Simulation summary

Compound  Symmetry  Case  Functional  Remark  Result
SrSnV$_{2}$O$_{8}$  No. 164  -  PBEsol  -  average volume per atom 15.3 Å³ per atom
LiTaO2  P63/mmc  -  r2SCAN  doubtful  effective mass of electrons 1.63 m_0
CsTlSiCl$_{5}$Br  No. 44  -  PBEsol  doubtful  directionally averaged hole effective mass (harmonic mean) 1.284 m_0
Li2TiCrS4  P2/m  -  MACE-MPA-0 (machine-learned potential)  -  G$_{VRH}$ 34.05 GPa; Hill-averaged Young's modulus 84.68 GPa; VRH Poisson's ratio 0.244; longitudinal wave velocity of the polycrystalline aggregate 5.699 km/s; transverse elastic wave velocity in the polycrystal 3.318 km/s; θ$_{D}$ from elastic constants 432.7 K
Pb$_{3}$SnS$_{4}$  No. 38  -0.8% equibiaxial strain in (001)  DD-RSH-CAM  -  calculated band gap E$_{g}$ 1.08 eV
CsBiSTe  R3m  -  evGW@r2SCAN  -  calculated lowest direct band-gap energy E$_{dir}$ 2.338 eV
Cd$_{4}$SnS$_{5}$  No. 139  P = 1 GPa  r2SCAN  -  calculated band gap E$_{g}$ 0.00 eV
GeSi5  I-4m2  -0.8% uniaxial strain along [001]  GFN1-xTB (tight binding)  -  strain energy per atom 0.375 meV per atom; longitudinal stress in uniaxial tension (+) or compression (−) -0.669 GPa
ordered Mg$_{0.5}$Cd$_{0.5}$O  No. 122  -  r2SCAN  -  heat of formation -2.04 eV atom⁻¹
ZrZn$_{2}$Ga  No. 225  -  HSE06  -  average volume per atom 16.9 Å³ per atom
Al$_{7}$P$_{2}$As$_{3}$N$_{2}$  No. 160  -  r2SCAN  without LO-TO splitting  highest-frequency Γ mode without LO–TO splitting 708 cm-1
HfNbCr$_{4}$  No. 216  -  LDA  -  average volume per atom 13.5 Å³ per atom
ordered Mg$_{0.2}$Cd$_{0.8}$Te  No. 119  -  AM05  without LO-TO splitting  highest-frequency Γ mode without LO–TO splitting 274 cm-1
ordered In$_{0.5}$Al$_{0.5}$P$_{0.5}$As$_{0.5}$  No. 25  -  HSE06  -  calculated lowest direct band-gap energy E$_{dir}$ 1.640 eV
RuRh$_{3}$  No. 221  -  rSCAN  doubtful: it includes the strain energy of another functional's geometry  ΔH$_{mix}$ from the Fm-3m end members Rh and Ru 9.402 meV per atom
Bi2GeO5  Cmc21  +2% biaxial strain in the (001) plane  r2SCAN+rVV10  -  strain energy per atom 6.833 meV per atom; average in-plane stress (σ$_{xx}$ + σ$_{yy}$)/2 (tensile > 0) 3.666 GPa